Crystal  Symmetry  Functional  Remark  Compression modulus [GPa]
AlScPAs  #8  PET-OMat-S (machine-learned potential)  -  63
Ti2WAl9  Fmmm  EAM (force field)  doubtful: it relaxed to a cell whose proportions differ from the given one's by over 8%  77
Ga3Y4Mg  #123  PET-OMat-S (machine-learned potential)  -  57
Pd8Mo  #139  PET-OMat-S (machine-learned potential)  -  181
Na2K3RbP2  #156  LC-ωPBE  -  20
TiZrSi2  C2/m  GGA-PBEsol  -  130
Sc3GeO  #221  MACE-MPA-0 (machine-learned potential)  -  88
SrBaGeTe5  #1  GGA-PBEsol  -  29
AuAgW10  #12  EAM (force field)  -  267
magnesium boron nitride (Mg3BN3)  #123  MACE-MPA-0 (machine-learned potential)  -  92
PtNiCo2La2As4  #21  MACE-MPA-0 (machine-learned potential)  -  96
CuAgLaCa  #216  DFT-LDA  -  60
Ag2ZnCl4  I-42m  PET-OMat-S (machine-learned potential)  -  14
pseudocubic Si3P4  #215  PET-OMAD-S (machine-learned potential)  -  72
FeLaSi3  #107  PET-OMat-S (machine-learned potential)  -  110
SnY2MgN4  #121  HSE06 hybrid DFT  -  119